Calculated properties

trigonal BaCa2P2 (space group P-3m1, No. 164), uniaxial strain ∥ [11-20]: +1.5%; MS-PBEl; volume 31.9 Å³/atom
orthorhombic NbNiTa (space group Fmmm, No. 69); r²SCAN; formation energy -0.21 eV/atom
cubic AlCu6Mg (space group Fm-3m, No. 225); PET-OMat-S (machine-learned potential) (remark: without LO-TO splitting); highest zone-center phonon 321 cm-1
orthorhombic GaLaSe2 (space group Pmn2_1, No. 31); RS-DDH+SOC; calculated band gap 1.97 eV
CaAg2GeSi (space group I4mm); r2SCAN+D3(BJ)-ATM; density of states within about 0.2 eV of the Fermi level 0.270 states/eV per atom
hexagonal dimanganese nitride (space group P6_3/mmc, No. 194); PBEsol+DMFT; largest lasting moment of a d shell in the paramagnet 0.387 μB; largest instantaneous moment of a d shell 2.035 μB; mass enhancement of the quasiparticles 1.515
RbSrCaO6I (space group R3), at 10 GPa; r²SCAN (remark: without LO-TO splitting); highest zone-center phonon 781 cm-1
trigonal I6MgPb2 (space group P-31m, No. 162); HSE06+D3; density 5.312 g/cm³; mean distance to the nearest neighbour 3.010 Å; lattice constant a 7.784 Å; lattice constant c 7.151 Å; mean distance from the Mg site to its 6 nearest neighbours 2.948 Å
rhombohedral AsAuBa2 (space group R-3m, No. 166); SCAN (remark: doubtful: it includes the strain energy of another functional's geometry); formation energy -1.09 eV/atom
BiRhI6 (space group C2); LDA; electron effective mass 0.84 m_e
trigonal Ba3O9Sn2Zr (space group P-3m1, No. 164); r²SCAN (remark: doubtful); hole mass (harmonic mean over directions) 1.168 m_e
chalcopyrite cadmium tin diarsenide, ε_biax = -0.8% in the (110) plane; PBEsol (remark: without LO-TO splitting); highest zone-center phonon 226 cm-1
monoclinic Br3Cs2F6Rb (space group C2/m, No. 12); PBEsol+D3(BJ) (remark: doubtful: it includes the strain energy of another functional's geometry); energy of mixing from RbBrF2 and CsBrF2 in the R-3m structure -0.025 meV/atom
orthorhombic Ag2GeS2Te (space group Cmc2_1, No. 36); PBEsol; bulk modulus 57 GPa
orthorhombic AuSb2Sn (space group Cmmm, No. 65); r²SCAN; formation energy 0.01 eV/atom
tetragonal Pt6TiZn (space group P4/mmm, No. 123); PBEsol; bulk modulus 257 GPa
cubic KNaTe (space group F-43m, No. 216); AK13; electron effective mass 0.49 m_e
hexagonal P3Ta2 (space group P-6m2, No. 187); r²SCAN (remark: doubtful); resistivity times mean free path, ρλ (along c) 19.61 10⁻¹⁶ Ω m²
tetragonal MoSiTa2 (space group P4_2/mmc, No. 131); HSE06; calculated band gap 0.00 eV
rhombohedral potassium hexafluorophosphate (space group R-3, No. 148); r²SCAN (remark: doubtful: two programs disagree under PBEsol); lattice constant a 7.149 Å
alpha-beryllium diiodide; rev-vdW-DF2 (remark: without LO-TO splitting); highest zone-center phonon 487 cm-1
TeS2 (space group C2), +3.6% biaxial strain in the (100) plane; r2SCAN+D3(BJ); volume 27.5 Å³/atom
Cs2KLa3Te5Se (space group P1); PBEsol; mean electronic relative permittivity 6.206; long-wavelength refractive index (mean over directions) 2.491
hexagonal KLaO2 (space group P6_3/mmc, No. 194); SevenNet-l3i5 (machine-learned potential); bulk modulus 67 GPa
orthorhombic NO3Sr2Ta (space group Cmcm, No. 63), ε_biax = -1.2% in the (010) plane; HSE03; calculated smallest direct gap 1.766 eV
rhombohedral S2Se2Sn7Te3 (space group R-3m, No. 166); PET-OMat-S (machine-learned potential); shear modulus (Hill average) 22.34 GPa; Young's modulus (Hill average) 57.63 GPa; elastic constant C11 74.86 GPa; elastic constant C12 28.50 GPa; elastic constant C13 36.09 GPa; elastic constant C33 61.15 GPa
hexagonal niobium diboride (space group P6_3/mmc, No. 194); WC; density of states within about 0.4 eV of the Fermi level 0.131 states/eV per atom
tetragonal AgMgY4 (space group P4/mmm, No. 123); r2SCAN+SOC; volume 28.5 Å³/atom
TiNbSi4C6 (space group Pmm2); r²SCAN; density 3.938 g/cm³; mean distance to the nearest neighbour 1.931 Å; lattice constant a 3.155 Å; lattice constant b 3.163 Å; lattice constant c 13.74 Å; mean distance from the Nb site to its 4 nearest neighbours 2.055 Å
monoclinic AsS2Sb2 (space group C2/m, No. 12), at 3 gigapascals; HSE06+D3(BJ) (remark: doubtful: the gap is so narrow that the bands may be crossed or inverted); calculated band gap 0.14 eV
cubic CuMgNbNi (space group F-43m, No. 216); PBEsol; lowest optical phonon at the zone centre (negative if imaginary) 128.0 cm⁻¹; electron-phonon coupling constant λ 0.263; electrons' mean free path at 300 K 5.978 nm
Pd7Tl (space group I4/mmm); HSE06; volume 15.7 Å³/atom